We ran r2SCAN+D3(BJ) on monoclinic Sn3S2Se4 in C2/m, no. 12 (remark: doubtful) and found that its directional harmonic mean hole mass ⟨1/m_h*⟩⁻¹ is 0.478 m_e.
We ran r2SCAN on a slab model of the (11-20) surface of potassium copper cobalt hydride K2CuCoH6 (about 11 Å thick (on the ordered crystal's own axes), with F for the outermost H) and found that its calculated bandgap energy is 1.19 eV.
We ran PBEsol+DMFT on tetragonal hafnium zirconium titanium nitride Hf2ZrTiN4 in P4/mmm, no. 123 and found that its largest long-lived d-shell local moment in the paramagnetic state is 0.219 μ_B and its maximum equal-time d-shell moment is 1.473 μ_B.
We ran HSE06 on trigonal Fe-Mn-Co-Ni compound FeMnCo2Ni8 in P-31m, no. 162 and found that its heat of formation is -0.12 eV per atom.
We ran PET-OMAD-S+D3(BJ) (machine-learned potential) on InGa2B2P5 in R3m and found that its volume per atom is 16.9 Å^3/atom.
We ran PBEsol+D3(BJ) on the monoclinic Cd2Mg2S3Se(010) surface in Cm, no. 8 (6.2 Å film) and found that its EA is 3.67 eV.
We ran MS-B86bl on tetragonal barium silver zinc antimonide Ba2AgZn3Sb4 in P-4m2, no. 115 (remark: doubtful) and found that its D(E) averaged from about 0.4 eV below to about 0.4 eV above E_F is 0.279 states/eV per atom.
We ran r2SCAN on the tetragonal Sr4SbTe2Cl(100) surface in I4/mmm, no. 139 (16.3 Å film) and found that its surface energy per unit area is 0.35 J/m^2.
We ran r2SCAN+D3(BJ) on tetragonal ThNAt in P4/nmm, no. 129 and found that its a is 4.134 Å, its c lattice constant is 9.668 Å, its ρ_calc is 9.167 g/cm3, its mean nearest-neighbor separation is 2.768 Å and its average interlayer spacing is 9.668 Å.
When substitutional gold on the palladium site (site 3 of 4) in tetragonal Hf-Pd-Zn compound HfPd9Zn2 in P4/mmm, no. 123 (1 in 18) is calculated with MACE-MPA-0 (machine-learned potential), the ΔE_sub is -0.14 eV.
When the neutral titanium vacancy in monoclinic zirconium titanium carbide Zr2TiC2 in C2/m, no. 12 (30-atom cell) is calculated with r2SCAN, the average displacement of first-nearest-neighbor atoms away from the defect site is 0.127 Å and the maximum host-atom displacement is 0.164 Å.
When substitutional beryllium on the zinc site in gahnite (zinc aluminate) (1 in 8) is calculated with mBJ, the calculated widest DOS gap near the Fermi level E_F is 6.050 eV and the calculated energy gap between occupied and unoccupied states is 6.050 eV.
When a neutral Rh-on-Cu antisite (4-fold site) in Rh3Cu3S8 in R-3m (28-atom cell, from the pure elements) is calculated with mBEEF (remark: doubtful: it includes the strain energy of another functional's geometry), the formation enthalpy is -0.18 eV.
When a 2D slab of rhombohedral copper tin chloride Cu2SnCl6 in R3, no. 146 (1 layer) is calculated with r2SCAN+D3(BJ), the EA is 4.95 eV.
We ran r2SCAN on a neutral copper-on-indium antisite defect (site 1 of 3) in monoclinic Pd-Cu-In compound Pd6CuIn5 in C2/m, no. 12 (24-atom cell) and found that its average displacement of first-nearest-neighbor atoms away from the defect site is -0.058 Å and its maximum host-atom displacement is 0.076 Å.
We ran HSE06 on a neutral oxygen interstitial defect in hexagonal Sr-Mg compound Sr4Mg3 in P6/mmm, no. 191 (42-atom cell) and found that its D(E) averaged from about 0.4 eV below to about 0.4 eV above E_F is 0.827 states/eV per atom.
We ran AK13 on CaGaBSnO6 in R3 and found that its average ε_∞ is 3.149, its directionally averaged long-wavelength refractive index is 1.775 and its refractive index difference n_e − n_o is -0.149.
When substitutional indium on the gallium site in tetragonal W-Ni-Ga compound WNi6Ga in P4/mmm, no. 123 (1 in 4) is calculated with HSE06, the D(E) averaged from about 0.4 eV below to about 0.4 eV above E_F is 0.536 states/eV per atom.
When the orthorhombic vanadium carbide V3C2(010) surface in Cmcm, no. 63 (18.6 Å film) is calculated with vdW-DF3-opt1 (remark: doubtful: it includes the strain energy of another functional's geometry), the surface energy per unit area is 4.14 J/m^2.
We ran r2SCAN on a (100) film of Ba3Al2Sn2 (about 11 Å thick) and found that its work function φ is 3.17 eV.
We ran PBEsol on the neutral scandium vacancy (site 1 of 2) in orthorhombic scandium iron carbide Sc3FeC3 in Cmcm, no. 63 (28-atom cell) and found that its average displacement of first-nearest-neighbor atoms away from the defect site is 0.079 Å and its maximum host-atom displacement is 0.139 Å.
When the orthorhombic Rb-Na-Bi compound RbNa2Bi(010) surface in Pmmn, no. 59 (10.8 Å film) is calculated with HSE06, the EA is 2.43 eV.
We ran r2SCAN on the hexagonal Sc4C2SSe(11-20) surface in P-6m2, no. 187 (6.9 Å film) and found that its EA is 3.13 eV.
When the (100) surface of CaCu2Al2 in P4/nmm (4.1 Å film) is calculated with r2SCAN, the surface energy per unit area is 1.15 J/m^2.
We ran r2SCAN+SOC on Sr4Au2N in I4/mmm (remark: doubtful: it includes the strain energy of another functional's geometry) and found that its heat of formation is -0.69 eV per atom.
We ran PBEsol on rhombohedral Co-Zn compound Co3Zn in R-3m, no. 166 and found that its magnetic moment is 1.10 μB/atom.
When trigonal Ca-Mg-In compound CaMgIn in P31m, no. 157 is calculated with PBEsol, the D(E) averaged from about 0.4 eV below to about 0.4 eV above E_F is 0.565 states/eV per atom.
When the tetragonal Sr-Ag-Bi compound SrAg2Bi2(100) surface in P4/nmm, no. 129 (9.5 Å film) is calculated with PBEsol, the D(E) averaged from about 0.2 eV below to about 0.2 eV above E_F is 0.389 states/eV per atom.
When KGdPdO3 in C2/m is calculated with PBEsol, the maximum atom-resolved spin moment is 6.837 μ_B.
We ran r2SCAN+SOC on substitutional cerium on the tungsten site in scheelite-type barium tungstate in I41/a, no. 88 (1 in 4) and found that its total spin moment m_s of the cell is 1.961 μ_B, its maximum atom-resolved spin moment is 0.397 μ_B and its magnitude of the largest atomic orbital magnetic moment is 0.021 μ_B.
We ran PBEsol on cubic Ti-Ir-Bi compound Ti6IrBi in Pm-3, no. 200 and found that its D(E) averaged from about 0.4 eV below to about 0.4 eV above E_F is 1.175 states/eV per atom.
When In5SnAs3Te in P1 is calculated with r2SCAN, the ρ_calc is 5.508 g/cm3, the mean nearest-neighbor separation is 2.695 Å, the a is 6.324 Å, the b is 7.715 Å, the c lattice constant is 7.746 Å and the As–neighbour distance averaged over the 4 closest atoms is 2.665 Å.